Computed values

## bilayer of GaSe-type Ga2SeTe (Se-Ga-Ga-Te from the bottom) on SnSe2 in AbC AbbA stacking, stacking written from the bottom layer up, anion sites capitalized, lattice mismatch fully accommodated by strain
r²SCAN+rVV10 results
remark: not checked against measurements
zone-center VBM energy with the top-side vacuum level set to zero: -5.160 eV
projected weight of the highest-energy valence band state on layer 1 from the bottom: 0.00 %
projected weight of the highest-energy valence band state on layer 2 from the bottom: 100 %
E_CBM at M w.r.t. the vacuum above the top surface: -4.890 eV
fraction of the CBM state localized on layer 1 from the bottom: 96 %
fraction of the CBM state localized on layer 2 from the bottom: 4 %

## 1L MgBr₂ on 1L GaSe in parallel orientation with AbbA BcA registry, stacking written from the bottom layer up, anion sites capitalized, lattice mismatch fully accommodated by strain
rev-vdW-DF2 results
remark: not checked against measurements
VBM energy with the top-side vacuum level set to zero: -5.844 eV
conduction band edge with respect to the vacuum level above the slab: -4.080 eV